the Si adatom on Si-terminated C49 ZrSi2(130), ideal cut, lowest-energy termination / RPBE + transition-state theory with r2SCAN vibrations (remark: the same calculation in r2SCAN missed its lab check on pure metals' adatoms; a lower path may exist; this ideal face wouldn't be stable in equilibrium) / log10 of the defect's own diffusion coefficient in cm²/s at 300 °C (across [001]) -10.5